First-principles data

r2SCAN predicts that the (10-10) surface of In3P2As in P63mc, No. 186 (3.6 Å thick film) has an ionization energy of 5.35 eV. HSEsol predicts that the point defect V_Se (q = 0) (3-fold site) in a sheet of YHSe2 (32-site supercell) (remark: doubtful) has an ionization energy of 6.72 eV. r²SCAN+rVV10 gives the (010) surface of SrMgH4 in Cmc21, No. 36 (6.6 Å thick film) an ionization energy of 5.58 eV. LDA gives the (010) surface of CaBi2O4 in Fdd2, No. 43 (6.0 Å thick film) an ionization energy of 5.55 eV. r²SCAN+rVV10 gives the (010) surface of K5AuCl4 in C2/m, No. 12 (4.4 Å thick film) an ionization energy of 5.16 eV. LDA gives a 2D sheet of LiO2Cl in P42/ncm, No. 138 (2-layer-thick film) an ionization energy of 4.93 eV. r2SCAN gives the (11-20) surface of Sc2AsSb in R-3m, No. 166 (3.9 Å thick film) an ionization energy of 4.85 eV. r2SCAN predicts that the (010) surface of Nb2Te3 in P21/m, No. 11 (5.4 Å thick film) has an ionization energy of 4.89 eV.